Computed values

| Formula | Space group | Case | Functional | Remark | Result |
|---|---|---|---|---|---|
| PdPtGeSi | Pmn2₁, #31 | - | GGA-PBE | - | formation energy from the elements -0.54 eV/atom |
| PbHfNP | - | 2D form, in-plane ε_xx = ε_yy = +1.5% | DFT-LDA | - | density of states within about 0.2 eV of the Fermi energy 0.278 states/eV per atom |
| VBC | P6̄m2, #187 | - | DFT-LDA | - | cell length a 2.752 Å; lattice parameter c 3.334 Å; ρ 5.602 g/cm³; average nearest-neighbor distance ⟨d_NN⟩ 1.827 Å; shortest B–X distance (X in the first shell) 1.589 Å; longest B–X distance (X = first-shell neighbor) 1.589 Å |
| ordered In₀.₅Ga₀.₅S | P6₃mc, #186 | same cell size and shape as InGaSe₂ | r2SCAN+rVV10 | - | minimum optical phonon frequency ω_min at the Γ point (imaginary modes negative) 13.40 cm⁻¹ |
| Cd₂InSbO₂ | I4/mmm, #139 | - | GGA-PBE | - | density of states within about 0.2 eV of the Fermi energy 0.137 states/eV per atom |
| LaBiGa₂O₆ | R3, #146 | - | BLYP | - | bulk elastic modulus 103 GPa |
| ordered Ge₀.₄Si₀.₆ | R3̄m, #166 | - | GGA-PBEsol | - | computed band gap 0.44 eV |
| Mg₂MnSe₃ | C2/m, #12 | (100)-plane biaxial strain: +1% | GGA-PBEsol | doubtful | electron effective mass 0.32 m_0 |